Computed values

SiHF$_{2}$-SiH$_{3}$ + HO$_{2}$⁻ reaction in water (Si–Si bond oxidation, silicon cluster model), 3 additional explicit water molecules, 1 M etchant, stepwise oxidation by r2SCAN-D4/SMD//B3LYP-D4 (remark: this method missed its lab check; another path, with a much lower barrier, may be taken instead) → Gibbs free energy barrier at 25 °C (largest rise from the reactants or any preceding minimum) 22.2 kJ mol⁻¹, log10 of the pseudo-first-order Eyring rate constant per bond in s⁻¹ at 25 °C and 1 mol/L etchant 8.9
NH$_{3}$-assisted hydrolysis of the Ge–Si bond in the SiGe cluster model Ge(SiH$_{3}$)(OH)$_{2}$-SiH$_{3}$ in aqueous solution, 3 additional explicit water molecules, 1 M etchant, direct pathway without an adduct, not the lowest path found by ωB97M-V/SMD//B3LYP-D4 (remark: this method missed its lab check; ωB97M-V's barriers for Ge and SiGe are far above those from measured etch rates) → Gibbs free energy barrier at 25 °C (largest rise from the reactants or any preceding minimum) 111.4 kJ mol⁻¹
aqueous cleavage of the Si-N bond of Si(OPO(OH)2)(OH)2-NHSiH3 (a cluster model of nitride in phosphoric acid) by OH⁻, 1 M etchant, 3 more waters treated explicitly, associative channel by r2SCAN-D4/SMD//B3LYP-D4 (remark: this method missed its lab check; ωB97M-V's Si-N barriers are far below those from measured etch rates) → Gibbs free energy barrier at 25 °C (largest rise from the reactants or any preceding minimum) 58.6 kJ mol⁻¹, log10 of the pseudo-first-order Eyring rate constant per bond in s⁻¹ at 25 °C and 1 mol/L etchant 2.5
the aqueous cleavage of the Si-C bond of Si(OH)3-CH2CH2SiH3 (a cluster model of SiC or SiCO) by HF2⁻, 3 further explicit waters, etchant at 1 mol/L, an alternative to the lowest path found, dissociative path by PBE0-D3(BJ)/SMD//B3LYP-D4 (remark: this method missed its lab check; the vibrations don't confirm a saddle) → Gibbs free energy barrier at 25 °C (largest rise from the reactants or any preceding minimum) 176.0 kJ mol⁻¹